r²SCAN run on monoclinic ordered AgAlTe₀.₅Se₁.₅ (C2) finished: energy of formation = -0.66 eV per atom
HISS run on orthorhombic LaTiNO₂ (I2₁2₁2₁) finished: volume = 12.0 Å³ per atom
r²SCAN run on rhombohedral strontium silver lead chloride (SrAg₂PbCl₆) (R-3), at a pressure of 3 GPa finished: calculated smallest direct gap = 3.961 eV
r²SCAN run on tetragonal zinc yttrium tin nitride (Zn₂YSnN) (P4/mmm), with the lattice vectors of Mg₂YSnN finished: calculated band gap = 0.00 eV
sX-LDA run on ScAlN2 (P4/mmm), at 3 GPa finished: calculated smallest direct gap = 1.552 eV
SevenNet-0 (machine-learned potential) run on tetragonal intermetallic Co₂MnAl (P4/mmm) finished: elastic constant C44 = 106.6 GPa, Poisson's ratio (Hill average) = 0.346, longitudinal speed of sound in a polycrystal = 6.317 km/s, transverse speed of sound in a polycrystal = 3.062 km/s, elastic Debye temperature = 447.9 K
B3LYP run on hexagonal barium strontium chloride (Ba₂SrCl₆) (P-62m), shear strain of +4.5% between the [1-100] and [0001] directions finished: calculated band gap = 6.04 eV
GGA-PBEsol run on Nb4Pt (Fmmm) finished: volume = 16.9 Å³ per atom
PET-MAD-S 1.6 (machine-learned potential) run on tetragonal ordered Au₂AgZn₀.₅Cd₀.₅ (I4/mmm), under uniaxial strain of +2% in the [110] direction finished: lowest optical phonon at the zone centre (negative if imaginary) = 48.14 cm⁻¹
HSE run on trigonal BaBiPO₆ (P312) finished: calculated smallest direct gap = 3.035 eV
HSE run on hexagonal strontium lithium arsenide (SrLiAs) (P6₃/mmc) finished: energy of formation = -1.15 eV per atom
HSE run on orthorhombic magnesium calcium oxide (MgCaO₂) (Pmmn), with the lattice vectors of MgCdO₂ finished: calculated smallest direct gap = 6.040 eV
HSE run on RuPt2NiAl4 (Cmmm) (remark: doubtful: it includes the strain energy of another functional's geometry) finished: energy of formation = -1.00 eV per atom
GGA-PBEsol run on tetragonal intermetallic BaCa₂Al (P4/mmm), with the lattice vectors of BaCa₂Mg finished: mean Fermi velocity = 3.019 10⁵ m/s, Drude plasma energy (mean over directions) = 3.452 eV, Drude plasma energy (in the basal plane) = 3.563 eV, Drude plasma energy (along c) = 3.220 eV, resistivity times mean free path, ρλ (mean over directions) = 16.62 10⁻¹⁶ Ω m², resistivity times mean free path, ρλ (in the basal plane) = 16.80 10⁻¹⁶ Ω m²
HSE run on orthorhombic ordered Al₀.₂₅In₀.₂₅Ga₀.₅As₀.₇₅Sb₀.₂₅ (Amm2) finished: volume = 25.7 Å³ per atom
HSE run on monoclinic intermetallic LuPd₂Au (C2/m) finished: calculated band gap = 0.00 eV
HSE run on tetragonal intermetallic La₃Au (P4/mmm) finished: calculated band gap = 0.00 eV
optB88-vdW run on hexagonal strontium copper phosphide (SrCuP) (P6₃/mmc) finished: lowest optical phonon at the zone centre (negative if imaginary) = 101.9 cm⁻¹
r²SCAN run on SrZn3Si (I4mm) finished: energy of formation = -0.34 eV per atom
r²SCAN run on orthorhombic ordered BeMgS₀.₅Te₁.₅ (Pmm2) (remark: without LO-TO splitting) finished: top optical phonon = 500 cm⁻¹
r²SCAN run on YZrP2 (P4/mmm) finished: resistivity from phonons at 300 K (in the basal plane) = 33.47 μΩ cm, resistivity from phonons at 300 K (along c) = 19.23 μΩ cm, electron-phonon coupling constant λ = 0.526, electrons' mean free path at 300 K = 6.047 nm
r²SCAN run on InSbF6 (C2/m), +0.75% shear strain between [100] and [010] (remark: doubtful: the cell may not be fully relaxed) finished: static permittivity = 9.6
GGA-PBEsol run on Cu3AsTe4 (I-42m) finished: energy of formation = 0.01 eV per atom
r2SCAN0 run on monoclinic niobium vanadium sulfide (Nb₃VS₁₀) (Pm) finished: calculated band gap = 1.74 eV
AM05 run on triclinic BiSbO₄ (P1) (remark: doubtful: it includes the strain energy of another functional's geometry) finished: energy of mixing from BiO2 and SbO2 in the C2/c structure = -3.104 meV/atom
EV93 run on monoclinic NaIBr₂ (C2/m) finished: calculated band gap = 1.63 eV
r2SCAN+rVV10 run on tetragonal intermetallic CdNbPt₂ (P4/mmm) finished: calculated band gap = 0.00 eV
WC+SOC run on wurtzite AlAs, under uniaxial strain of -1.2% in the [0001] direction finished: calculated smallest direct gap = 1.520 eV [experiment: unstrained AlAs (cubic, F-43m): smallest direct gap 2.95 eV]
PET-OMAD-S (machine-learned potential) run on cubic Sc₄P₃Se (Pm-3m) finished: shear modulus (Hill average) = 62.61 GPa, Young's modulus (Hill average) = 153.3 GPa, elastic constant C11 = 237.7 GPa, elastic constant C12 = 20.25 GPa, elastic constant C44 = 42.53 GPa, Poisson's ratio (Hill average) = 0.224
PET-OMAD-S (machine-learned potential) run on hexagonal Ta₄GeC₂P (P-6m2) finished: volume = 13.6 Å³ per atom
GGA-PBEsol run on MnPt5 (P4/mmm) (remark: not the ground state) finished: elastic constant C13 = 201.4 GPa, elastic constant C33 = 328.9 GPa, elastic constant C44 = 85.17 GPa, largest spin moment on one atom = 3.483 μB, Poisson's ratio (Hill average) = 0.358, longitudinal speed of sound in a polycrystal = 4.224 km/s
sX-LDA run on orthorhombic Bi₂S₃, (100) plane strained biaxially by +1.5%, remaining dimensions unchanged finished: calculated band gap = 1.70 eV [experiment: unstrained Bi2S3 (Pnma): band gap 1.3 eV (298 K)]